Computed values

the Ac2S2Te (10-11) surface (space group P-3m1) (thickness t = 11.1 Å) was studied in HISS, where its calculated smallest direct gap equals 1.823 eV. Within r²SCAN, Zr2VFe3 (space group R-3m) (remark: doubtful) is found to have a density of states within about 0.4 eV of the Fermi level of 0.834 states/eV per atom, a spin polarisation near the Fermi level of 2.72 % and a largest spin moment on one atom of 1.962 μB.